DFT results

Compound	Space group	System	Theory	Remark	Result
aqueous cleavage of the Sb-O bond of Sb(OH)2-OSb(OH)2 (a cluster model of the native oxide of a III-V compound of Sb) by HCl	-	microsolvated by 3 additional H2O, c(preassociated etchant) = 1 mol/L, associative path	LC-ωPBE-D3(BJ)/SMD//B3LYP-D4	this method missed its lab check	Gibbs energy barrier at 25 °C (largest rise from the reactants or any minimum reached first, even off the path) 25.4 kJ/mol; log10 of the Eyring rate per bond in s⁻¹ (25 °C, 1 mol/L of preassociated etchant) 8.3
an isolated pair of neutral Cr and Sn atoms	-	lowest electronic state found, classical scattering by the repulsive part of the potential, by centre-of-mass energy	scalar-relativistic LDA	not checked against measurements	momentum-transfer cross section (at 100 eV) 4.47 Å²; momentum-transfer cross section (at 300 eV) 2.73 Å²; momentum-transfer cross section (at 1000 eV) 1.43 Å²; momentum-transfer cross section (at 3000 eV) 0.756 Å²
porous OSG low-k dielectric (SiCOH) with Si:CH3 = 3:2 (represented by Si27C18O45H54)	-	one HF molecule, bottleneck geometry for a single cell: centre to nearest atom of the empty glass 2.59 Å, shortest guest–glass separation H···O 2.27 Å	rev-vdW-DF2 on r2SCAN+rVV10 geometries	not checked against measurements; the glass is a bond-switching model; a lower path may be missing	barrier to permeation (highest point of the easiest path through the glass, relative to the free gas) -0.17 eV; barrier to diffusion (highest point of the easiest path through the glass, relative to the lowest site) 0.32 eV
substrate-free Hf0.5Zr0.5O2 film with a thickness of 8 cation layers, cut parallel to the (011) plane of the polar Pca21 crystal	-	polar axis c, Hf and Zr in alternate planes, at -3% biaxial strain, with 1 × (OH⁻ added on the positive face and H⁺ added on the negative face) per 35 Å² cell	PBEsol on r2SCAN+rVV10 geometries	not checked against measurements; sensitive to the arrangement of H	vacuum level at the polarization's positive face minus that at its negative face 0.75 eV
Si	-	C(i)–Ga(Si) pair, q = -1	r2SCAN	such values missed their lab check; one k-point can split like atoms by about 0.3 eV; the frozen core may make Si's shifts 10 to 20% too large	initial-state Si 2p binding-energy shift from the perfect crystal (mean over 2 atoms 4.0 Å from the defect's centre, the lower in value of 2 sorts there) -0.41 eV; initial-state Si 2p binding-energy shift from the perfect crystal (one atom 4.0 Å from the defect's centre, the higher in value of 2 sorts there) -0.29 eV; initial-state Si 2p binding-energy shift from the perfect crystal (mean over 2 atoms 4.4 Å from the defect's centre) -0.28 eV; initial-state Si 2p binding-energy shift from the perfect crystal (mean over 2 atoms 4.8 Å from the defect's centre) -0.46 eV
the gas-phase dissociation SiMe2(NHMe) → SiMe(NHMe) + CH3	-	-	B2GP-PLYP-D3(BJ)//ωB97X-D3(BJ)	not checked against measurements	bond dissociation energy at 0 K 1.99 eV
Zn-Ge co-doped wurtzite GaN with 8.33% Zn and 8.33% Ge on the cation sites	-	fully relaxed, single Ga40Zn4Ge4N48 SQS	r2SCAN+rVV10	-	volume per cation site 22.67 Å³; c/a ratio 1.630; mean internal parameter u 0.3768
RuSi	Pm-3m	unsupported (110) film with a thickness of 1.24 nm, made, 6 monolayers, 300 K, transport along [1-10]	r2SCAN	not checked against measurements	ballistic conductance per width 7.73 G₀/nm; ballistic conductance per cross-sectional area 0.484 ×10¹⁵ S/m²; ratio to the bulk's ballistic conductance per area 1.12; ratio to the bulk's conductivity (at the same constant relaxation time) 0.835
amorphous Si3N4 surface with 4.3 NH2 nm⁻² and 4.3 NH nm⁻²	-	Mo(CO)6 adsorbed on a full inhibitor layer of butyltrihydroxysilane (bound by Si(nBu)(OH)3 + NH2* → SiC4H11O3* + NH3; 3.4 per nm²), 1.16 nm² periodic slab, gas held at 10 Pa	transition-state theory on rev-vdW-DF2//r2SCAN+rVV10	not checked against measurements; one patch of a glass that a learned potential made; the slab has a lower form; with estimated vibrations	log10 of the equilibrium fractional coverage by the intact molecule, ignoring reactions (250 °C) -9.3
the reaction N2H4* → 2 NH2* on Mo(110)	-	-	r2SCAN+rVV10//rev-vdW-DF2	not checked against measurements	reaction energy (each species adsorbed separately) -2.78 eV
bare TiN(100)	-	reaction [C5H7O2]* + Ru(tmm)(CO)3 → [C5H7O2]Ru(tmm)(CO)2* + CO (Ru(tmm)(CO)3 = tricarbonyl(trimethylenemethane)ruthenium) at a full inhibitor layer of acetylacetone (enol) (bound by Hacac → C5H7O2* + ½ H2; 3.4 per nm²), less one molecule per cell,, 1.78 nm² cell, gas at 10 Pa	transition-state theory on rev-vdW-DF2//r2SCAN+rVV10	not checked against measurements; a structure isn't fully relaxed; from a constrained structure, not a true saddle; with estimated vibrations	log10 of the reaction probability per collision (250 °C) -29.5
a-In-Zn-O (cation ratio In:Zn = 5:1)	-	O atom (bonded to 3 In; 2.70 Å from the defect) at an O vacancy (charge 0; the missing O was bonded to 3 In; nearest metals In at 1.9 Å, In at 2.5 Å, In at 2.5 Å, In at 3.1 Å and In at 3.3 Å)	r2SCAN	not checked against measurements; a learned potential made the glass; it may ionize in a larger cell; with the core hole its sign may differ	initial-state O 1s binding-energy shift (relative to its element's mean in the defect-free film) -0.05 eV; initial-state O 1s binding-energy shift (relative to the same atom without the defect) 0.30 eV
bare Mo(110) versus amorphous Ta2O5 with 4.7 OH per nm²	-	initial uptake of MoO2Br2 with no inhibitor, precursor at 10 Pa	transition-state theory on rev-vdW-DF2//r2SCAN+rVV10 (no better than guessing on published processes)	this method missed its lab check on sticking probabilities; first steps on ideal surfaces, not a film's selectivity; one patch of a glass that a learned potential made; the slab has a lower form; this approach missed its lab check on selectivity; uptake on Mo(110) may be too high	log10 of the uptake rate on Mo(110) over that on Ta2O5 (250 °C) 0.0; log10 of the uptake rate on Mo(110) over that on Ta2O5 (400 °C) 0.4
uncovered (0001) face of ruthenium	-	Si atom (in C4H10NSi; bonded to H and N, and to 3 Ru of the surface) of reacted SiH3(NEt2) (split into C4H10NSi (on Ru) and 3 × H (on Ru)), surface coverage 0.99 nm⁻²	r2SCAN ΔSCF on r2SCAN+rVV10 geometries	not checked against measurements; other products may be lower	core-level Si 2p3/2 binding-energy shift (relative to Si bonded to 3 H and N in gaseous SiH3(NEt2), after adding the adsorbate-free surface's work function) -2.20 eV; initial-state part of the Si 2p3/2 shift (relative to Si bonded to 3 H and N in gaseous SiH3(NEt2), after adding the adsorbate-free surface's work function) 1.25 eV; final-state (screening) part of the Si 2p3/2 shift (relative to Si bonded to 3 H and N in gaseous SiH3(NEt2), after adding the adsorbate-free surface's work function) -3.45 eV
reaction Nb(N(CH3)2)5* → Nb(CH3NCH2)(N(CH3)2)4* + H* on Si-terminated NbSi2(10-12)	-	-	harmonic transition-state theory on optB88-vdW//rev-vdW-DF2	the same calculation in rev-vdW-DF2 missed its lab check on barriers	log10 of the forward rate constant in s⁻¹ (200 °C) 10.9; log10 of the forward rate constant in s⁻¹ (300 °C) 11.4; log10 of the forward rate constant in s⁻¹ (400 °C) 11.8; log10 of the backward rate constant in s⁻¹ (300 °C, per site at unit coverages) 8.9; log10 of the reaction probability per collision from the gas (300 °C) 0.0
bare (10-10) face of AlN	-	C atom (bonded to 3 H and In, and to Al of the surface; one of 2 alike) of intact adsorbed InMe3, surface coverage 1.08 nm⁻²	PBEsol ΔSCF on r2SCAN+rVV10 geometries	not checked against measurements; partly dissociated, with a bond stretched by over 18%; at best metastable, as a reacted form is lower	core-level C 1s binding-energy shift (relative to C bonded to 3 H and In in gaseous InMe3) -0.75 eV
Br atom loss from gas-phase CFClBr⁻ to give CFCl⁻	-	-	ωB97M-V//ωB97X-D3(BJ)	not checked against measurements	dissociation energy at 0 K 2.96 eV
non-crystalline In–Ga–Zn oxide with [In]:[Ga]:[Zn] = 3:1:2	-	O atom (bonded to 1 Ga and 3 Zn; 3.64 Å from the defect) at an O vacancy (charge 0; the missing O was bonded to 2 In and 1 Ga; nearest metals Ga at 1.5 Å, In at 1.8 Å, In at 2.5 Å, Ga at 3.4 Å and Zn at 3.5 Å)	r2SCAN	such values missed their lab check; a learned potential made the glass	quadrupole coupling C_Q of ¹⁷O 0.91 MHz; field-gradient asymmetry η 0.44
rearranged form of amorphous SiO2 with F	-	recoil ejection of F from the surface, kick along the outward normal to the F atom, which has 1 F-Si bond to the surface and is outermost, 1.45 nm² cell at 0 K, one trajectory after a recoil of 8.741 eV	r2SCAN molecular dynamics	a learned potential made the glass	magnetic moment within the F's atomic spheres (at 5.93 fs) 0.00 μB; magnetic moment within the F's atomic spheres (at 12.92 fs) 0.00 μB; magnetic moment within the F's atomic spheres (at 21.68 fs) 0.30 μB; magnetic moment within the F's atomic spheres (at 32.79 fs) 0.55 μB; magnetic moment within the F's atomic spheres (at 46.16 fs) 0.61 μB; magnetic moment within the F's atomic spheres (at 61.28 fs) 0.60 μB
O vacancy with added 2 H near the interface of amorphous HfO2 on monolayer WSe2	-	2.0 Å from interface 1 on the amorphous HfO2 side	HSE06+D3(BJ)	one site in one model; the defect moves or rebonds away from this site; includes a wider rearrangement of the stack; a lower structure may be missing; the passivant doesn't stay bonded at the defect; a nearby site is lower; a lower state of another sort isn't counted; an unsure charge correction; not checked against measurements	binding energy (positive if bound) relative to 2 free H atoms (Fermi level at the VBM of monolayer WSe2) 6.47 eV
the aqueous cleavage of the Si-C bond of Si(OH)3-CH3 (a cluster model of a low-k organosilicate) by H3PO4	-	3 further explicit waters, etchant at 1 mol/L, dissociative path	ωB97M-V/C-PCM//B3LYP-D4	this method missed its lab check	Gibbs energy of the reactant complex relative to the separated reactants (25 °C) 8.6 kJ/mol; Gibbs energy of the first transition state relative to the separated reactants (Si-C breaks and 2 H transfers, 25 °C) 172.9 kJ/mol; Gibbs energy of the intermediate relative to the separated reactants (with the bond broken and nothing in its place, 25 °C) 133.8 kJ/mol; Gibbs energy of the second transition state relative to the separated reactants (Si-O forms and 4 H transfers, 25 °C) 145.8 kJ/mol; Gibbs energy of the product complex relative to the separated reactants (25 °C) -76.8 kJ/mol
aqueous cleavage of the Si-O bond of Si(OSiH3)2(SiH3)-OSiH3 (a cluster model of silicon's native oxide) by water	-	neat H₂O, associative path, 3 added explicit H₂O	ωB97M-V/SMD//B3LYP-D4	this method missed its lab check	gas-phase electronic part of the Gibbs energy barrier at 25 °C 42.1 kJ/mol; continuum solvation part of the Gibbs energy barrier at 25 °C -11.3 kJ/mol; zero-point part of the Gibbs energy barrier at 25 °C 5.6 kJ/mol; thermal enthalpy part of the Gibbs energy barrier at 25 °C -8.3 kJ/mol; entropic (-TΔS) part of the Gibbs energy barrier at 25 °C 68.6 kJ/mol
the reaction MoF6* + H* → MoF5* + HF* on Si-terminated hexagonal MoSi2(10-11)	-	-	rev-vdW-DF2	this method puts whole depositions too far uphill; the surface itself rearranges	reaction energy (each species adsorbed separately) 0.51 eV
breakdown of CH2NH already adsorbed on nickel (111) into CH2* and NH*	-	-	r2SCAN+rVV10//rev-vdW-DF2	not checked against measurements	reaction energy (each species adsorbed separately) -0.37 eV